Calculated properties

PBEsol gives Nb5B6 (space group Cmmm) (r2SCAN structure, axes a < c < b) a mean Fermi velocity of 6.20 ×10⁵ m/s.
LAK on r2SCAN geometries predicts that an O atom (bonded to 4 In at 2.10 to 2.55 Å) in amorphous In-Ga-Zn-O (In:Ga:Zn = 3:1:2) (undefected host, quenched structure no. 4) (remark: such values missed their lab check; a learned potential made the glass) has a quadrupole coupling C_Q of ¹⁷O of 2.77 MHz.
transition-state theory with Eckart tunneling on ωB97M-V//ωB97X-D3(BJ) predicts that the gas-phase ligand exchange WOF4 + AlH3 → WH(O)F3 + AlH2F (remark: not checked against measurements; in ωB97M-V at 300 °C it's limited by collisions, so only an upper bound; overstated, as the saddle lies below the reactants) has a log10 of the reaction probability per collision (100 °C, high-pressure limit) of 0.0, a log10 of the reaction probability per collision (200 °C, high-pressure limit) of 0.0, a log10 of the reaction probability per collision (300 °C, high-pressure limit) of 0.0 and a log10 of the reaction probability per collision (400 °C, high-pressure limit) of 0.0.
HSE06 on r2SCAN geometries gives an O atom (neighbours Zn at 1.91 Å (which has 4 O), Zn at 1.95 Å (4 O), Zn at 2.08 Å (5 O), In at 2.15 Å (5 O); 4.81 Å from the defect) at interstitial H (charge 0; as H on metal; nearest metals Zn at 1.7 Å, Zn at 1.7 Å, Zn at 2.6 Å, Zn at 3.3 Å and Ga at 3.4 Å) in amorphous In-Ga-Zn oxide (In:Ga:Zn = 1:3:6) (remark: a learned potential made the glass; the structure isn't a minimum in HSE06; this form is never the stable one in HSE06) a net s spin on the atom (in its PAW sphere) of 0.003 electrons and a net p spin on the atom (in its PAW sphere) of 0.091 electrons.
harmonic transition-state theory on optB88-vdW//rev-vdW-DF2 gives dissociation of adsorbed CH₃O into HCHO* and H* on Al-terminated Al₃Ta(110) (remark: the same calculation in rev-vdW-DF2 missed its lab check on barriers) a log10 of the forward rate constant in s⁻¹ (200 °C) of -7.4, a log10 of the forward rate constant in s⁻¹ (300 °C) of -4.0, a log10 of the forward rate constant in s⁻¹ (400 °C) of -1.6 and a log10 of the backward rate constant in s⁻¹ (300 °C, per site at unit coverages) of 6.6.
HSE06 on r2SCAN+rVV10 geometries gives a bilayer heterojunction with a MoSe₂ top layer and a polar CuBiP₂Se₆ bottom layer (2×2 MoSe₂ on the Cu-free side of a 1×1 polar layer, the latter strained to match with its dipole pointing away from the interface) (remark: not checked against measurements) a valence band offset (MoSe2's edge minus the polar layer's) of 0.656 eV, a valence band edge of MoSe2 relative to the vacuum below the polar layer of -5.433 eV, a conduction band offset (MoSe2's edge minus the polar layer's) of 0.352 eV and a conduction band edge of MoSe2 relative to the vacuum below the polar layer of -3.509 eV.
r2SCAN+rVV10 predicts that SiMeCl3 adsorbed on amorphous SiO2 with 4.1 OH per nm² (0.69 intact molecules per nm²) (remark: one small patch, and a learned potential made the glass; the surface is metastable, as it has a lower form) has a shortest hydrogen bond (O-H···Cl, from the surface's H to the acceptor) of 2.42 Å, a largest change in Si-Cl bond length on adsorption of 0.027 Å, a largest change in Si-C bond length on adsorption of -0.007 Å and a largest change in C-H bond length on adsorption of -0.001 Å.
HSE06 ΔSCF on r2SCAN geometries gives La on Zr's site in monoclinic ZrO2 (space group P21/c) (charge -1, atom: Zr with 7 O at 1.98 to 2.27 Å, 4.0 Å from the defect) (remark: such values missed their lab check, which had only other elements) a core-level Zr 3d binding-energy shift (relative to the perfect crystal) of -0.31 eV.
r2SCAN ΔSCF on r2SCAN+rVV10 geometries predicts that a C atom (in C6H15InN; bonded to 2 H, C and In) of reacted (3-dimethylaminopropyl)dimethylindium (split into C6H15InN (on Cu) and CH3 (on Cu)) on pristine Cu(111) (adsorbate coverage of 1.14 per nm²) (remark: not checked against measurements; other products may be lower) has a core-level C 1s binding-energy shift (relative to C bonded to 2 H, C and In in gaseous InMe2(dmp), after adding the adsorbate-free surface's work function) of -0.34 eV, an initial-state part of the C 1s shift (relative to C bonded to 2 H, C and In in gaseous InMe2(dmp), after adding the adsorbate-free surface's work function) of 1.68 eV and a final-state (screening) part of the C 1s shift (relative to C bonded to 2 H, C and In in gaseous InMe2(dmp), after adding the adsorbate-free surface's work function) of -2.02 eV.
r2SCAN predicts that an O atom (bonded to 1 In, 1 Ga and 2 Zn at 1.85 to 2.19 Å) in amorphous In-Ga-Zn oxide (In:Ga:Zn = 2:2:1) (defect-free, quenched sample 8) (remark: such values missed their lab check; a learned potential made the glass) has a quadrupole coupling C_Q of ¹⁷O of 3.01 MHz and a field-gradient asymmetry η of 0.45.
r2SCAN-D4//ωB97X-D3(BJ) gives the gas-phase dissociative electron attachment e⁻ + CH2SiMe3 → CH3Si(CH2)CH3⁻ + CH3 (parent molecule: trimethylsilylmethyl radical) (remark: not checked against measurements) a thermochemical threshold energy at 0 K of 2.29 eV.
ωB97M-V/SMD//B3LYP-D4 gives the cleavage of the Sn–O bond in the tin-oxo resist model cluster Sn(CH₃)(OH)₂-OSn(OH)₂CH₃ by aqueous HBr (pathway with the new ligand coordinating to the metal first, 3 additional explicit waters, preformed etchant complex at 1 mol/L) (remark: this method missed its lab check; includes the metal's uptake of water; the metal may hold too few waters; forms with a further bridge, which can be much lower, were left out) an electronic energy of the reactant complex relative to the separated reactants of -100.7 kJ/mol, an electronic energy of the first transition state relative to the separated reactants (Sn-Br forms) of -96.7 kJ/mol, an electronic energy of the intermediate relative to the separated reactants (with the bond whole and a new group other than water on the metal) of -132.1 kJ/mol and an electronic energy of the product complex relative to the separated reactants of -103.3 kJ/mol.